{"formula": "the reaction Al(CH3)2Cl* → Al(CH3)2* + Cl* on Mo(111)", "xc": "r2SCAN+rVV10//rev-vdW-DF2", "remark": "the same calculation in rev-vdW-DF2 missed its lab check", "energy barrier for the surface reaction from the adsorbed initial state [eV]": 0.27, "ETS relative to the gas-phase reactant [eV]": -3.51}
{"formula": "CHCHCHCC* → CCHCHCC* + H* on Ru(10-11)", "xc": "rev-vdW-DF2", "remark": "this method missed its lab check", "energy barrier for the surface reaction from the adsorbed initial state [eV]": 0.40}
{"formula": "AlHF* → AlH* + F* on Ir(111)", "xc": "optB88-vdW//rev-vdW-DF2", "remark": "the same calculation in rev-vdW-DF2 missed its lab check; a bond is so stretched that an adsorbate may be little more than its pieces; the top lies below the separated reactants or products", "energy barrier for the surface reaction from the adsorbed initial state [eV]": 2.39}
{"formula": "dissociation of adsorbed CCHCHCHC to adsorbed CHCHCHC and C on the Rh(111) surface with atomic nitrogen preadsorbed at a coverage of 4.0 nm⁻²", "case": "supercell area of 1.01 nm²", "xc": "RPBE//rev-vdW-DF2", "energy barrier for the surface reaction from the adsorbed initial state [eV]": 1.98, "ΔEa,app (covered − clean), with gas-phase reference states [eV]": 0.65}